According to TASK, interstitial O near the interface of amorphous HfO2 on amorphous In3GaZn2O8 (4.3 Å into the amorphous In3GaZn2O8 from interface 2, bonded to 1 In + 2 O at charge +2, bonded to 3 In + 1 Zn at charge -2) (remark: one site in one model; the glass itself may hold the carrier; includes a wider rearrangement of the stack; not converged with the cell's size; the same calculation in HSE06 missed its lab check) has a transition level above valence band of amorphous In3GaZn2O8 (0/-2) of 0.37 eV. At the r²SCAN level, near-interfacial O_i defect in an a-Al2O3/a-In3GaZn2O8 stack (3.4 Å into amorphous In3GaZn2O8 from interface 2, bonded to 1 In + 1 O + 1 Zn at charge 0 and to 1 In + 2 Zn at charge -2) (remark: one site in one model; the glass itself may hold the carrier; the defect moves or rebonds away from this site; not converged with the cell's size; its depth differs with its charge; the same calculation in HSE06 missed its lab check) shows a transition level above valence band of amorphous In3GaZn2O8 (0/-2) of 0.50 eV.